a-HfO₂ (6.7 OH/nm²), reaction O-H* + Hf(NEtMe)4 → O-Hf(NEtMe)3* + HNEtMe (Hf(NEtMe)4 = tetrakis(ethylmethylamido)hafnium) at a full inhibitor layer of ethanol (bound by EtOH + OH* → C2H5O* + H2O; 5.9 per nm²), less one molecule per cell,, 1.19 nm² supercell, gas pressure 10 Pa
functional: transition-state theory on ωB97M-V//r2SCAN+rVV10
remark: not checked against measurements; crowded by its periodic images; one patch of a glass that a learned potential made; with estimated vibrations
log₁₀ of the net reaction rate per surface site (s⁻¹) at 150 °C, side reactions ignored: -20.4
log₁₀ of the net reaction rate per surface site (s⁻¹) at 250 °C, side reactions ignored: -17.9
log₁₀ of the net reaction rate per surface site (s⁻¹) at 350 °C, side reactions ignored: -16.2

bare TiN(100) slab, reaction 2 C2H5S* → C4H10S* + S* at a full inhibitor layer of ethanethiol (bound by EtSH → C2H5S* + ½ H2; 5.0 per nm²), lateral cell area: 1.78 nm²
functional: transition-state theory on r2SCAN+rVV10
remark: this method missed its lab check on layers' densities and losses; other bonds change too; the products may lie far above their lowest places; with estimated vibrations
base-10 logarithm of the reverse rate coefficient in s⁻¹ at 250 °C: -0.1

methylated amorphous SiO2 (a model of SiOCH), with 2.8 Si-CH3 and 1.4 OH per nm², carrying the product of O-H* + CoCp2 → O-Co(C5H5)* + CpH, reaction Co(C5H5)* + H2 → CoH* + CpH, lateral cell area: 1.45 nm²
functional: optB88-vdW//r2SCAN+rVV10
remark: not checked against measurements; a spin crossing wasn't calculated; one patch of a glass that a learned potential made; the precursor's own reaction is doubtful; the slab may have a lower form
activation barrier from the adsorbed state: 0.70 eV
saddle-point energy relative to the isolated reactants: 0.06 eV

bare W(110), reaction HfCl4 → HfCl3* + Cl* at a full inhibitor layer of FC6H4NH2 (bound by FC6H4NH2 → C6H5NF* + ½ H2; 2.7 per nm²), less one molecule per cell,, 1.48 nm² cell, gas at 10 Pa
functional: transition-state theory on r2SCAN+rVV10
remark: not checked against measurements; from a constrained structure, not a true saddle; with estimated vibrations
base-10 logarithm of the reverse rate coefficient in s⁻¹ at 250 °C: 12.6
log10 of the fraction of impinging molecules that react at 250 °C: 0.0

pristine Ru(0001), reaction [C5H6O2]H* + HfCpCl3 → [C5H6O2]Hf(C5H5)Cl2* + HCl (HfCpCl3 = trichloro(cyclopentadienyl)hafnium) at a full inhibitor layer of acetylacetone (enol) (bound by Hacac → C5H7O2* + ½ H2; 2.5 per nm²), 1.57 nm² supercell, gas pressure 10 Pa
functional: transition-state theory on rev-vdW-DF2//r2SCAN+rVV10
remark: not checked against measurements; from a constrained structure, not a true saddle; the products lie above the transition state; with estimated vibrations
base-10 logarithm of the unimolecular rate constant from the adsorbed state in s⁻¹ at 250 °C: 6.3

pristine Cu(100), reaction RuO4 → RuO3* + O*, lateral cell area: 1.01 nm²
functional: optB88-vdW//r2SCAN+rVV10
remark: not checked against measurements; the path was followed in a higher electronic state
reaction energy to the adsorbed products relative to the separated reactants (annealed surface): -3.24 eV

pristine Mo(110), reaction MoCl5 → MoCl4* + Cl* at a full inhibitor layer of 1,3-diisopropylimidazol-2-ylidene (bound by IiPr → C9H15N2* + ½ H2; 2.0 per nm²), lateral cell area: 1.54 nm²
functional: rev-vdW-DF2//r2SCAN+rVV10
remark: not checked against measurements; the reference layer relaxed to a lower form
E(adsorbed products) − E(separated reactants): -2.05 eV